Simulation summary

| Crystal | Space group | Functional | Remark | Enthalpy of mixing ΔH$_{mix}$ from the I-42d end members AgGaSe$_{2}$ and AgInSe$_{2}$ [meV atom⁻¹] |
|---|---|---|---|---|
| Ag2InGaSe4 | I-4 | r2SCAN0 | doubtful: it includes the strain energy of another functional's geometry | 0.534 |